Simulation summary

When a random distribution of Si on the Al sublattice of IrAl in Pm-3m, No. 221 (c = 6.1/100 per lattice site, or 12% relative to Al sites only) is calculated with PBEsol (remark: a cell changed shape, which a film might not allow), the root-mean-square displacement of the atoms from their lattice sites is 0.06 Å and the largest principal strain against the perfect crystal at equal volume (in any cell, uncertain by up to 2 points) is 5.7 %.
When the 8-formula-unit perovskite BaZrO3 cell containing 1 Mg and 2 Nb in place of Zr atoms (most favorable arrangement found, cell and ions relaxed, space group P4/m, referred to pseudo-cubic axes a ≤ b ≤ c) is calculated with LDA (remark: the same calculation in r2SCAN+rVV10 missed its lab check), the soft-mode frequency along a is 81 cm-1, the soft-mode frequency along b is 81 cm-1, the soft-mode frequency along c is 116 cm-1, the soft-mode share of the ionic permittivity along a is 0.12, the soft-mode share of the ionic permittivity along b is 0.12 and the soft-mode share of the ionic permittivity along c is 0.40.
We ran r2SCAN on the Ti-F pair (Ti on Ru's site and F off-centre on a vacant Ru site) in Ru in P63/mmc (96-site supercell, 1.95 Å apart, on lattice sites 2.71 Å apart, sharing 4 host neighbours, F beside 4 Ru) (remark: this method missed its lab check on indium's pairs in Cu and Ag; may include binding to the vacancy beside F; the interaction reaches far, so further shells and periodic images may matter) and found that its binding energy (positive if they attract) is 0.738 eV.
We ran transition-state theory on r²SCAN+rVV10 on the reaction O-Ta(NMe2)4* + H2O → O-Ta(NMe2)3(OH)* + HNMe2 (co-reactant's ligand exchange; following O-H* + Ta(NMe2)5 → O-Ta(NMe2)4* + HNMe2; the grafted Ta is bonded to one O and one OH of the surface) on hydroxylated (-111) surface of monoclinic HfO2, bearing 2.3 terminal and 2.3 bridging OH groups per square nanometre (periodic surface cell, 1.31 nm²) (remark: this method missed its lab check on barriers; a barrierless path may exist; the barrier may be largely the molecule's release from another site) and found that its log10 of the rate of crossing the barrier in s⁻¹ (from the gas at 1 Torr, per free site, 200 °C) is 0.0, its log10 of the rate of crossing the barrier in s⁻¹ (from the gas at 1 Torr, per free site, 300 °C) is 0.4, its log10 of the rate of crossing the barrier in s⁻¹ (from the gas at 1 Torr, per free site, 400 °C) is 0.7, its log10 of the rate constant of crossing the barrier in s⁻¹ (from the adsorbed state, 100 °C) is -2.9, its log10 of the rate constant of crossing the barrier in s⁻¹ (from the adsorbed state, 200 °C) is 0.6 and its log10 of the rate constant of crossing the barrier in s⁻¹ (from the adsorbed state, 300 °C) is 2.9.
When the aqueous cleavage of the Zn-O bond of Zn(OH)(H2O)2-OZn(OH)(H2O)2 (a cluster model of an oxide of In, Ga, Zn or Sn, such as IGZO or ITO) by two HF (explicit solvation by 3 extra waters, 1 molar etchant in preassociated form, bond from metal to entering group formed first) is calculated with ωB97M-V/SMD//B3LYP-D4 (remark: this method missed its lab check; includes the metal's uptake of water; the metal may hold too few waters; forms with a further bridge, which can be much lower, were left out), the Gibbs energy of the third intermediate relative to the separated reactants (with the bond whole and a new group other than water on the metal, 25 °C) is -45.1 kJ/mol and the Gibbs energy of the product complex relative to the separated reactants (25 °C) is -68.3 kJ/mol.
When an In atom (bonded to 5 O; 3.88 Å from the defect) at an O vacancy (charge 0; the missing O was bonded to 1 In and 3 Zn; nearest metals Zn at 1.5 Å, Zn at 1.7 Å, Zn at 1.8 Å, In at 2.8 Å and In at 2.9 Å) in amorphous oxide of In and Zn in the atomic ratio 1:2 is calculated with LAK on r²SCAN geometries (remark: such values missed their lab check, which had only other elements; a learned potential made the glass), the quadrupole coupling C_Q of ¹¹⁵In is 159 MHz.
When the gas-phase dissociation AsMe2(OSiMe3) → AsMe(OSiMe3) + CH3 is calculated with ωB97M-V//ωB97X-D3(BJ) (remark: not checked against measurements), the bond dissociation energy at 0 K is 2.72 eV.
We ran LAK on r²SCAN geometries on an In atom (bonded to 5 O; 3.26 Å from the defect) at interstitial H (charge -1; as a hydroxyl; nearest metals Zn at 2.4 Å, Ga at 2.4 Å, In at 2.6 Å, In at 2.8 Å and Zn at 3.0 Å) in amorphous mixed oxide of indium, gallium and zinc in the atomic proportions 2:1:3 (remark: such values missed their lab check, which had only other elements; a learned potential made the glass; metals trap two of the electrons, and in HSE06 such forms are almost never as stable as charge +1) and found that its quadrupole coupling C_Q of ¹¹⁵In is 305 MHz.
When SiMe3(NHSiMe3) adsorbed on hydroxylated hexagonal La2O3(0001), with 10.0 OH per nm² (associative (non-dissociative) adsorption at 0.83 nm⁻²) is calculated with r²SCAN+rVV10 (remark: one of several forms of this termination; the surface is metastable, as it has a lower form; a bond of the surface opens), the shortest bond from adsorbate H to surface La is 2.99 Å, the shortest hydrogen bond (N-H···O, from the adsorbate's H to the acceptor) is 1.83 Å and the largest change in N-H bond length on adsorption is 0.029 Å.
When a Zn atom (bonded to 4 O at 1.90 to 2.07 Å) in amorphous oxide of In and Zn in the atomic ratio 5:1 (sample 3, generated by quenching, no defect introduced) is calculated with r2SCAN (remark: such values missed their lab check; a learned potential made the glass; the sign means little, as η is near 1), the quadrupole coupling C_Q of ⁶⁷Zn is -18.3 MHz and the field-gradient asymmetry η is 0.93.
When a P_{i} center in Si2CN4 in Aea2, No. 41 is calculated with DD-RSH-CAM, the distance from the P atom to its nearest neighbour, N (charge +3) is 1.76 Å, the distance from the P atom to its nearest neighbour, N (charge +2) is 1.78 Å, the distance from the P atom to its nearest neighbour, N (charge +1) is 1.73 Å, the distance from the P atom to its nearest neighbour, C (charge 0) is 1.74 Å, the distance from the P atom to its nearest neighbour, C (charge -1) is 1.78 Å and the distance from the P atom to its nearest neighbour, C (charge -2) is 1.85 Å.
When a SnSSe (Se-Sn-S from the bottom) on SnS2 bilayer with the SnS2 layer on AbC and the SnSSe layer on BcA sites (stacking sequence read from the bottom up, capital letters denote anions, lattice-matched by strain) is calculated with rev-vdW-DF2 with spin-orbit coupling (remark: not checked against measurements), the valence band maximum relative to the vacuum above (at Γ) is -6.246 eV, the share of the valence band maximum on layer 1 from the bottom is 0.00 %, the share of the valence band maximum on layer 2 from the bottom is 100 %, the conduction band minimum relative to the vacuum above (at M) is -5.939 eV, the share of the conduction band minimum on layer 1 from the bottom is 73 % and the share of the conduction band minimum on layer 2 from the bottom is 27 %.